{"compound": "CF2SH⁻ formation by electron attachment to gas-phase CF3SH with loss of a neutral fluorine atom", "system": "parent molecule: trifluoromethanethiol", "method": "ωB97M-V//ωB97X-D3(BJ)", "remark": "not checked against measurements", "thermodynamic threshold energy at 0 K [eV]": 3.69}
{"compound": "the gas-phase dissociative ionization e⁻ + Cu(NH3) → Cu⁺ + NH3 + 2 e⁻", "method": "r²SCAN-D4//ωB97X-D3(BJ)", "remark": "not checked against measurements", "thermodynamic threshold energy at 0 K [eV]": 8.99}